First-principles data

With DFT-r2SCAN, we obtain for SrCu2In in R-3m a number of electrons in occupied 3d states per Cu atom of 9.8, an occupied Cu 3d band center relative to the Fermi level of -3.06 eV, a number of electrons in occupied 5s states per In atom of 1.4, an occupied In 5s band center relative to the Fermi level of -6.04 eV, a number of electrons in occupied 5p states per In atom of 3.2 and an occupied In 5p band center relative to the Fermi level of -2.28 eV.
With r²SCAN+rVV10, we obtain for C$_8$H$_6$BrIN$_2$O$_3$ in P$\bar{1}$ a number of electrons in occupied 2p states per C atom of 2.6, a barycentre of the filled part of the C 2p band referenced to the valence band edge E$_v$ of -5.19 eV, a number of electrons in occupied 1s states per H atom of 0.6, a barycentre of the filled part of the H 1s band referenced to the valence band edge E$_v$ of -5.72 eV, a number of electrons in occupied 2p states per O atom of 4.5 and a barycentre of the filled part of the O 2p band referenced to the valence band edge E$_v$ of -3.61 eV.
Calculations on hexagonal Li$_2$O$_2$ in P6$_3$/mmc with DFT-r2SCAN yield a number of electrons in occupied 2p states per O atom of 4.7 and a barycentre of the filled part of the O 2p band referenced to the valence band edge E$_v$ of -3.38 eV.
With DFT-r2SCAN, we obtain for HfZrTiPd$_4$As$_4$ in Pm a number of electrons in occupied 4d states per Pd atom of 9.2, an occupied Pd 4d band center relative to the Fermi level of -3.76 eV, a number of electrons in occupied 4s states per As atom of 1.6, an occupied As 4s band center relative to the Fermi level of -12.00 eV, a number of electrons in occupied 4p states per As atom of 3.7 and an occupied As 4p band center relative to the Fermi level of -4.11 eV.
Calculations on Zr$_2$TiNiPd$_3$As$_4$ in Pm with DFT-r2SCAN yield a number of electrons in occupied 4d states per Zr atom of 3.1, an occupied Zr 4d band center relative to the Fermi level of -2.98 eV, a number of electrons in occupied 3d states per Ti atom of 2.9, an occupied Ti 3d band center relative to the Fermi level of -2.21 eV, a number of electrons in occupied 3d states per Ni atom of 8.9 and an occupied Ni 3d band center relative to the Fermi level of -2.07 eV.
Calculations on Sr15Pd5O24 in R32 with DFT-r2SCAN yield a number of electrons in occupied 4d states per Pd atom of 8.1, a barycentre of the filled part of the Pd 4d band referenced to the valence band edge E$_v$ of -3.56 eV, a number of electrons in occupied 2p states per O atom of 5.2 and a barycentre of the filled part of the O 2p band referenced to the valence band edge E$_v$ of -2.22 eV.
Calculations on C$_{12}$H$_{14}$CdCl$_4$N$_2$ in P2$_1$/c with r²SCAN+rVV10 yield a number of electrons in occupied 2p states per N atom of 3.9, a barycentre of the filled part of the N 2p band referenced to the valence band edge E$_v$ of -7.71 eV, a number of electrons in occupied 1s states per H atom of 0.6, a barycentre of the filled part of the H 1s band referenced to the valence band edge E$_v$ of -6.20 eV, a number of electrons in occupied 4d states per Cd atom of 10 and a barycentre of the filled part of the Cd 4d band referenced to the valence band edge E$_v$ of -6.59 eV.
Calculations on PaZrBr5 in P21/m with r²SCAN+rVV10 yield a number of electrons in occupied 4p states per Br atom of 5.2 and an occupied Br 4p band center relative to the Fermi level of -4.99 eV.
Calculations on InTaO$_4$ in Pnc2 with DFT-r2SCAN yield a number of electrons in occupied 2p states per O atom of 4.9 and a barycentre of the filled part of the O 2p band referenced to the valence band edge E$_v$ of -2.21 eV.
Calculations on Ca2Pt2In3Ge in Cm with DFT-r2SCAN yield a number of electrons in occupied 5d states per Pt atom of 9.1, an occupied Pt 5d band center relative to the Fermi level of -3.48 eV, a number of electrons in occupied 5s states per In atom of 1.2, an occupied In 5s band center relative to the Fermi level of -5.83 eV, a number of electrons in occupied 5p states per In atom of 2.4 and an occupied In 5p band center relative to the Fermi level of -3.00 eV.
Calculations on La$_2$Ni$_2$Zn$_3$Al in Cm with DFT-r2SCAN yield a number of electrons in occupied 3d states per Zn atom of 9.9, an occupied Zn 3d band center relative to the Fermi level of -7.34 eV, a number of electrons in occupied 3p states per Al atom of 2.5 and an occupied Al 3p band center relative to the Fermi level of -2.62 eV.
With r²SCAN+rVV10, we obtain for C$_{10}$H$_{11}$N$_3$O$_5$ in P$\bar{1}$ a number of electrons in occupied 2p states per C atom of 2.6, a barycentre of the filled part of the C 2p band referenced to the valence band edge E$_v$ of -4.61 eV, a number of electrons in occupied 1s states per H atom of 0.6, a barycentre of the filled part of the H 1s band referenced to the valence band edge E$_v$ of -5.66 eV, a number of electrons in occupied 2p states per O atom of 4.6 and a barycentre of the filled part of the O 2p band referenced to the valence band edge E$_v$ of -3.30 eV.